{"compound": "F-43m InAs host with carbon incorporated at 3.12% of the arsenic lattice positions (5.6×10²⁰ cm⁻³)", "system": "periodic array of neutral dopants, at the undoped r2SCAN+rVV10 lattice, no spin-orbit coupling", "method": "r2SCAN", "remark": "not checked against measurements", "band velocity relative to the undoped band's (corrected for the array's band folding, at the Fermi surface)": 0.97, "spectral weight kept by the unfolded band (at the Fermi surface) [%]": 97, "share of the band on C (at the Fermi surface) [%]": 1.8, "share of the band on the replaced atom before doping (at the Fermi surface) [%]": 2.3}
{"compound": "InGaZnO4 (R3m) with Si on 6.25% of the In sites (7.7×10²⁰ cm⁻³)", "system": "crystal with Ga and Zn in separate layers, periodic array of neutral dopants, at the undoped r2SCAN lattice, no spin-orbit coupling", "method": "LAK on r²SCAN geometries", "remark": "not checked against measurements", "band velocity relative to the undoped band's (corrected for the array's band folding, at the Fermi surface)": 0.99, "spectral weight kept by the unfolded band (at the Fermi surface) [%]": 98, "share of the band on Si (at the Fermi surface) [%]": 0.7, "share of the band on the replaced atom before doping (at the Fermi surface) [%]": 1.8}
{"compound": "F-43m SiGe host with bismuth incorporated at 3.7% of the silicon lattice positions (8.7×10²⁰ cm⁻³)", "system": "ordered alloy, periodic array of neutral dopants, at the undoped r2SCAN lattice, no spin-orbit coupling", "method": "r2SCAN", "remark": "not checked against measurements", "band velocity relative to the undoped band's (corrected for the array's band folding, at the Fermi surface)": 0.97, "spectral weight kept by the unfolded band (at the Fermi surface) [%]": 94, "share of the band on Bi (at the Fermi surface) [%]": 4.3, "share of the band on the replaced atom before doping (at the Fermi surface) [%]": 1.7}
{"compound": "c-Ge (Fd-3m) at a substitutional In doping level of 6.8×10²⁰ cm⁻³ (atomic fraction 1.56%)", "system": "periodic array of neutral dopants, at the undoped r2SCAN lattice, no spin-orbit coupling, conduction band edge taken at L", "method": "r2SCAN", "remark": "not checked against measurements", "band velocity relative to the undoped band's (corrected for the array's band folding, at the Fermi surface)": 0.99, "spectral weight kept by the unfolded band (at the Fermi surface) [%]": 87, "share of the band on In (at the Fermi surface) [%]": 4.7, "share of the band on the replaced atom before doping (at the Fermi surface) [%]": 1.6}